Calculated properties

[PBE] CoNiCuPd in No. 25: net magnetization = 0.64 μB/atom
[PW91] cubic CuRh2O4: net magnetization = 0.00 μB/atom
[LDA] Fe3Co in No. 65, (010) surface, t_film = 4.0 Å: net magnetization = 2.45 μB/atom
[PBE] bcc Fe in Im-3m, (110) surface, 6.0 Å film: net magnetization = 2.61 μB/atom
[LDA] W3Mn in No. 166, (0001) surface, t_film = 5.3 Å: net magnetization = 0.18 μB/atom
[PBEsol] Ir2Ni, (0001) film, about 13 Å thick ({111} on the underlying cubic axes), with Pd for the outermost Ir: net magnetization = 0.23 μB/atom
[LDA] hexagonal close-packed Ni, (0001) surface, t_film = 8.2 Å: net magnetization = 0.62 μB/atom
[r²SCAN] MnFeSSe in No. 25, nanosheet, 2-layer stack (remark: doubtful: the cells may be in different spin or electronic states, so their differences needn't come from the stated change): net magnetization = 1.91 μB/atom